First-principles data

Formula, Space group, Method, Result
Na3Bi2O6, C2, r²SCAN, G-modulus 28 GPa; Young's modulus 72 GPa
rhombohedral Hf₃Sb₂N₂, R3̄m, r²SCAN, theoretical density 10.58 g/cm^3; decomposition energy ΔEd (compound minus competing phases) 142 meV atom⁻¹; cohesive energy 5.98 eV atom⁻¹; DOS at the Fermi level 0.28 per eV per atom
tetragonal WBeZn₂N₄, I4̄, r²SCAN, average volume per atom 10.9 Å3/atom
hexagonal Co₃Ta₂Si(112̄3), P6₃/mmc, r²SCAN, surface energy 2.92 J m-2
rhombohedral Zn₁₅Mg₁₁Cu₂Te₂₇, R3m, r²SCAN, theoretical density 4.87 g/cm^3; decomposition energy ΔEd (compound minus competing phases) 41 meV atom⁻¹; cohesive energy 2.70 eV atom⁻¹
tetragonal Bi₃In₅O(310), I4/mcm, r²SCAN+rVV10, surface energy 0.49 J m-2
tetragonal TiCaLi₂O₄, I4̄2m, r²SCAN, theoretical density 3.10 g/cm^3; decomposition energy ΔEd (compound minus competing phases) 25 meV atom⁻¹; cohesive energy 5.59 eV atom⁻¹
monoclinic GaCd₂AgSe₂S₂, Cm, "an optimally tuned hybrid (PBE-based, with a spin-orbit correction)", calculated energy difference ΔEg between the smallest direct and fundamental band gaps using the optimally tuned (OT) hybrid 0.00 eV